First-principles data

Task: estimate the mBEEF result for the Mn_Mo defect in alpha-MoO3 (Pnma) (12.5% Mn).
Answer: cell spin magnetic moment 1 μB and largest local spin magnetic moment μ_spin 0.938 μB

Q: What does LDA give for the Sn_Bi defect in NaBiZr2O6 (R3) (1 in 4)?
A: The cell spin magnetic moment is 0.998 μB and the largest local spin magnetic moment μ_spin is 0.348 μB.

Q: What does PBEsol give for the Ti_In defect in InS (Pnnm) (25% Ti)?
A: The cell spin magnetic moment is 0.976 μB and the largest local spin magnetic moment μ_spin is 0.621 μB.

Task: estimate the HSE06 result for the S_Ti^× defect in InMnTiS3 (Cmcm) (36-atom cell) (remark: not the ground state; doubtful).
Answer: cell spin magnetic moment 25.97 μB and largest local spin magnetic moment μ_spin 4.309 μB

Q: What does AM05 give for Ca substituting for Ti (3-fold site) in Ti4AlN3 (P63/mmc) (12.5% Ca) (remark: doubtful)?
A: The cell spin magnetic moment is 0.469 μB and the largest local spin magnetic moment μ_spin is 0.094 μB.

Q: What does r²SCAN give for the Se_Au^× defect (2-fold site) in ScAuOSe (P2_1) (32-atom cell) (remark: doubtful)?
A: The cell spin magnetic moment is 0.332 μB and the largest local spin magnetic moment μ_spin is 0.069 μB.

Q: What does r²SCAN give for As substituting for Pb (site 1 of 2) in Pb3O4 (Pbam) (1 in 12) (remark: doubtful)?
A: The cell spin magnetic moment is 0.333 μB and the largest local spin magnetic moment μ_spin is 0.061 μB.

Q: What does r²SCAN give for the W_In defect in CuAu-type CuInS2 (1 in 8)?
A: The cell spin magnetic moment is 1 μB and the largest local spin magnetic moment μ_spin is 0.600 μB.

Task: estimate the BEEF-vdW result for the Mn_Al defect in wurtzite AlN (P6_3mc) (1 in 36).
Answer: cell spin magnetic moment 3.999 μB and largest local spin magnetic moment μ_spin 3.434 μB

Task: estimate the PBEsol result for the V_In^× defect (site 2 of 3) in ScIn3S6 (P2_1/m) (40-atom cell) (remark: doubtful).
Answer: cell spin magnetic moment 0.333 μB and largest local spin magnetic moment μ_spin 0.095 μB

Task: estimate the PBEsol result for the H_O defect (site 1 of 3) in LaB3O6 (C2/c) (1 in 36).
Answer: cell spin magnetic moment 1 μB and largest local spin magnetic moment μ_spin 0.123 μB

Task: estimate the mBJ result for the P_O defect in MoO2 (Fm-3m) (1 in 32) (remark: doubtful: the moment doesn't fit the electron count, so bands are partly filled on this k-mesh).
Answer: cell spin magnetic moment 23.8 μB and largest local spin magnetic moment μ_spin 1.777 μB